DFT results

DFT-LDA run on La2AlInO6 (space group R-3, rhombohedral) (remark: doubtful: the cell and its end members may not have kept one structure) finished: energy of mixing from LaAlO3 and LaInO3 in the R-3c structure = 23.31 meV/atom